r2SCAN gives Cu3Sn (space group Pmmn) (D0a structure, axes b < c < a, in shear on (010) along [100], other stresses relaxed) a true shear stress (at 19.2% shear strain) of 5.71 GPa and a true shear stress (at 21% shear strain) of 5.42 GPa.
PBEsol + Landauer transport predicts that the Mg-decorated Σ7(321)/[-111] STGB in fcc-Cu (replacing Cu, 4.18 solute atoms per nm²) (remark: the same calculation in r2SCAN missed its lab check on pure metals' clean boundaries; the solute changed the boundary's structure; may not be converged) has a specific resistance added to the clean boundary's of -0.007 fΩ m², a specific resistance of 0.148 fΩ m², a mean electron reflection probability of 14.5 % and a Landauer conductance per area of 0.9795 ×10¹⁵ S/m².
r2SCAN ΔSCF on r2SCAN+rVV10 geometries gives a surface O atom (bonded to 2 Si, and to Hf of the adsorbate; 2.2 Å below the adsorbate-free surface's top heavy atom) beside intact adsorbed HfCl4 on α-cristobalite-type SiO2(101) with a surface OCH3 concentration of 4.9 × 10¹⁸ m⁻² (0.61 nm⁻² coverage) (remark: its lab check passed, but had no case like this) a core-level O 1s binding energy (from the vacuum level of the adsorbate-free surface, calibrated to one measured line) of 537.70 eV, a core-level O 1s binding-energy shift (relative to the substrate's own line) of 0.84 eV, an initial-state part of the O 1s shift (relative to the substrate's own line) of 1.04 eV and a final-state (screening) part of the O 1s shift (relative to the substrate's own line) of -0.20 eV.
rev-vdW-DF2 gives the band of the antisymmetric C-H stretch of CH3 bonded to Si (3 modes per cell) at the reacting site after the step SiMe2(NMe2)2 → SiMe2(NMe2)* + NMe2* on bare (-111) surface of monoclinic HfO2 (slab model with a cell area of 1.3 nm²) (remark: such values missed their lab check in r2SCAN+rVV10; the product may have lower forms) a harmonic wavenumber (intensity-weighted mean) of 3015 cm-1.
RPBE on r2SCAN geometries predicts that vacancy-assisted Mn migration in hafnium metal (Hf) (space group P6_3/mmc, no. 194) (on the Hf sublattice, in a pair with one Hf vacancy) (remark: the same calculation in r2SCAN missed its lab check on differences between solutes) has an activation energy of diffusion with equilibrium vacancies of 3.11 eV and an activation energy of diffusion at a fixed vacancy concentration of 0.86 eV.
r2SCAN+rVV10 predicts that the band of the O-H stretch of weakly hydrogen-bonded OH bonded to three In (one mode per cell) at the reacting site after the step O-H* + HfCl4 → O-HfCl3* + HCl on In2O3(111) (bixbyite, hydroxylated, 3.4 bridging OH/nm²) (slab model with a cell area of 1.8 nm²) (remark: such values missed their lab check in r2SCAN+rVV10; the product may have lower forms) has a harmonic wavenumber of 3647 cm-1 and a harmonic wavenumber with D in place of H of 2656 cm-1.
r2SCAN gives one Cl atom captured by the Al monovacancy in TiAlN2 (space group I4_1/amd, no. 141) (Cl coordinated by 6 N + 3 Ti + 1 Al, one Ti relocated to an Al site) a vibrational energy ħω of Cl in the fixed host (lowest of three modes) of 40 meV, a vibrational energy ħω of Cl in the fixed host (middle of three modes) of 42 meV and a vibrational energy ħω of Cl in the fixed host (highest of three modes) of 53 meV.
LAK predicts that C on O's site in a stack of amorphous Al2O3 between Ru(0001) electrodes (8.7 Å from the electrode's outer plane at interface 1, in the amorphous Al2O3, at a site bonded to 3 Al, 10.5×10¹³ per cm²) (remark: one site in one model; the defect moves or rebonds away from this site; includes another atom's leaving its site; includes a wider rearrangement of the stack; not checked against measurements) has a formation energy at the electrode's Fermi level (against graphite and O2 molecules) of 7.37 eV.
r2SCAN + defect scattering theory gives a vacant Ca site adjacent to an O interstitial (Va_{Ca}–O_{i}) in calcium monosilicide (CaSi) (space group Cmcm, no. 63) (remark: not checked against measurements; only metastable, as the same atoms are lower as a pair) a residual resistivity in the dilute limit (averaged over directions) of 58.6 μΩ cm per at.%, a residual resistivity in the dilute limit (along a) of 59.7 μΩ cm per at.%, a residual resistivity in the dilute limit (along b) of 82.3 μΩ cm per at.% and a residual resistivity in the dilute limit (along c) of 34.0 μΩ cm per at.%.
BEEF-vdW on rescaled rev-vdW-DF2 geometries gives B-substituted NiAl(100) (Al-terminated, one Al → B, site depth 2.9 Å) (remark: the same calculation in rev-vdW-DF2 missed its lab check on pure metals; the clean slab may be magnetic) a substitution energy (B taken from gaseous BH3 minus 3/2 H2, Al returned to solid Al) of 1.24 eV.
harmonic transition-state theory on RPBE//rev-vdW-DF2 predicts that the reaction AlH(N(CH3)3)* → Al(N(CH3)3)* + H* at aluminum-terminated Ni2Al3(10-11) has a log10 of the forward rate constant in s⁻¹ (200 °C) of 9.3, a log10 of the forward rate constant in s⁻¹ (300 °C) of 9.9, a log10 of the forward rate constant in s⁻¹ (400 °C) of 10.4 and a log10 of the backward rate constant in s⁻¹ (300 °C, per site at unit coverages) of 6.3.
r2SCAN gives Fe impurity in vanadium(III) nitride (VN) (space group P-6m2, no. 187) (Δμi ≤ 0 and vacancy E_f ≥ 0 as the only bounds on the rich limits, no limits from other compounds) (remark: not checked against measurements) an equilibrium activation energy of diffusion as an interstitial, from its most stable site (V-rich) of 7.24 eV and an equilibrium activation energy of diffusion as an interstitial, from its most stable site (N-rich) of 9.95 eV.
HSE06 predicts that Sr replacing Sn (Sr_{Sn}) in rutile tin(IV) oxide (space group P4_2/mnm, no. 136) (remark: a charge may not be stable; the host's gap may be too narrow) has a transition level above valence band (+2/+1) of 0.28 eV, a transition level below conduction band (+2/+1) of 2.58 eV, a transition level above valence band (+1/0) of 0.80 eV, a transition level below conduction band (+1/0) of 2.06 eV, a transition level above valence band (0/-1) of 0.83 eV and a transition level below conduction band (0/-1) of 2.03 eV.
LC-ωPBE-D3(BJ)/SMD//B3LYP-D4 predicts that the aqueous cleavage of the Hf-O bond of Hf(OH)3-OZr(OH)3 (a cluster model of doped or mixed HfO2) by F⁻ (explicit solvation by 3 further H2O, 1 mol dm⁻³ etchant, mechanism in which the metal first coordinates the new ligand) (remark: this method missed its lab check; includes the metal's uptake of water; the metal may hold too few waters; forms with a further bridge, which can be much lower, were left out) has a Gibbs energy of the reactant complex relative to the separated reactants (25 °C) of -49.8 kJ/mol, a Gibbs energy of the first transition state relative to the separated reactants (Hf-F forms, 25 °C) of -30.3 kJ/mol, a Gibbs energy of the intermediate relative to the separated reactants (with the bond whole and a new group other than water on the metal, 25 °C) of -113.6 kJ/mol and a Gibbs energy of the second transition state relative to the separated reactants (Hf-O breaks, 25 °C) of -56.1 kJ/mol.
r2SCAN+rVV10 gives the band of the skeletal bend at C bonded to three C and Ru (mixed with the C-C stretch of CH2 bonded to two C; rock of CH3 bonded to C; the higher in wavenumber of 2 such; one mode per cell) at the reacting site after the step O-H* + Ru(EtCp)2 → O-Ru(EtCp)* + EtCpH on hydroxylated α-Al2O3(0001), with 15.3 bridging OH per nm² (1.4 nm² cell) (remark: the product may have lower forms) a share of the named motion in the band of 24 %.
harmonic transition-state theory on r2SCAN+rVV10//rev-vdW-DF2 predicts that the reaction Al(N(CH3)2)2(Cp)* → Al(N(CH3)2)(Cp)* + N(CH3)2* on Al-terminated D023-ZrAl3(110) (remark: the same calculation in rev-vdW-DF2 missed its lab check on barriers) has a log10 of the forward rate constant in s⁻¹ (200 °C) of 8.2, a log10 of the forward rate constant in s⁻¹ (300 °C) of 9.1, a log10 of the forward rate constant in s⁻¹ (400 °C) of 9.7, a log10 of the backward rate constant in s⁻¹ (300 °C, per site at unit coverages) of 2.6 and a log10 of the reaction probability per collision from the gas (300 °C) of 0.0.
r2SCAN+rVV10 predicts that a rearranged form of bare monoclinic ZrO2(001), after adsorbing 11.2 HBr per nm² (1.07 nm² cell) (remark: a rebuilt layer, which a real surface needn't reach; from a provisional projection) has a mean ICOHP of the intact back bonds to O before the modification (surface Zr bonded to 1 Br of the added atoms) of -4.84 eV and a mean ICOHP of the intact back bonds to O after the modification (surface Zr bonded to 1 Br of the added atoms) of -4.29 eV.
LAK + Landauer transport predicts that silver at a coherent Σ3 (111)[1-10] twin boundary in face-centered cubic rhodium (replacing Rh, 5.33 solute atoms per nm²) (remark: the same calculation in r2SCAN missed its lab check on pure metals' clean boundaries; may not be converged) has a specific resistance added to the clean boundary's of 0.245 fΩ m², a specific resistance of 0.312 fΩ m², a mean electron reflection probability of 41.1 % and a Landauer conductance per area of 1.315 ×10¹⁵ S/m².
RPBE//rev-vdW-DF2 gives Ru(CO)5 adsorbed on the CO-precovered Al-terminated RuAl(100) surface (6.2 CO/nm²) (periodic surface cell of 1.61 square nanometres) (remark: the same calculation in rev-vdW-DF2 missed its lab check on clean surfaces) an adsorption energy (negative if bound) of 0.15 eV and a change in adsorption energy from the clean surface (positive if weaker) of 0.55 eV.
optB88-vdW//rev-vdW-DF2 gives the reaction CO* → C* + O* on Si-terminated Mo3Si(110) precovered with 3.0 CO per nm² (periodic surface cell of 1.35 square nanometres) (remark: the same calculation in rev-vdW-DF2 missed its lab check on clean surfaces' barriers; any barrier to entering the layer is left out) an energy of the transition state relative to the gas-phase reactant of 0.26 eV.
r2SCAN+rVV10 predicts that a short-circuited capacitor of tetragonal P4mm PbZr0.5Ti0.5O3(001) with Co-terminated CoAl(001) electrodes (16 cation planes thick, ending in (Zr,Ti)O2 below and PbO above, ordered alloy, CsCl-type CoAl strained to fit the film, abrupt single-domain model, polarized away from the top interface, at the interface that the polarization points away from) (remark: not checked against measurements) has a distance from the film's outermost cations to the electrode's first plane of 2.33 Å, a buckling of the electrode's first plane of 0.21 Å, a Bader charge of the nearer half of the electrode of 1.55 e/nm², a mean Bader charge of the film's outermost O of -1.17 e and a greatest height of the film's O beyond its outermost cations of 0.47 Å.
RPBE predicts that a cluster of 4 gold atoms on the molybdenum (110) surface with half a monolayer of oxygen ordered (2×1) in threefold hollow sites (lowest-lying isomer found, unreacted with the support) (remark: the same calculation in r2SCAN+rVV10 missed its lab check; a larger cell may hold a lower, longer shape; a cluster changed between flat and heaped in this method) has a binding energy per atom against isolated adatoms (positive if bound) of 0.05 eV, an energy to detach one atom as an isolated adatom of -0.13 eV, an energy per atom relative to the bulk metal of 0.19 eV, a binding energy per atom against free atoms (positive if bound) of 2.27 eV and an energy to split into adsorbed clusters of 2 and 2 atoms of -0.02 eV.
HSE06 on r2SCAN geometries predicts that an In atom (bonded to 6 O; 2.78 Å from the defect) at an O vacancy with one H 3.0 Å away (charge -1; as H on metal; the missing O was bonded to 1 Ga and 2 Zn; the metals nearest to the vacant site are Ga at 1.6 Å, Zn at 1.7 Å, Zn at 2.0 Å, Zn at 3.0 Å and Zn at 3.2 Å) in amorphous In-Ga-Zn oxide (In:Ga:Zn = 5:1:3) (remark: such values missed their lab check, which had only other elements; a learned potential made the glass; it may ionize in a larger cell; metals trap two of the electrons, and in HSE06 such forms are almost never as stable as charge +1) has a quadrupole coupling C_Q of ¹¹⁵In of -218 MHz.
TASK on r2SCAN geometries predicts that AlAs (F-43m) with C on 6.25% of the As sites (1.4×10²¹ cm⁻³) (periodic array of neutral dopants, at the undoped r2SCAN lattice, no spin-orbit coupling) (remark: not checked against measurements) has a Fermi level below the valence band edge of 0.204 eV and a Fermi level below the conduction band edge of 2.558 eV.